tetragonal Ge1 Mn2 Mo1 (I4/mmm) by DFT (r2SCAN) => maximum local moment m_max 3.45 Bohr magnetons, net magnetization 0.00 T, magnitude of the spin polarisation P at the Fermi energy 0.00 %, ferromagnetic stabilization energy relative to the lowest competing magnetic order -106 meV per magnetic atom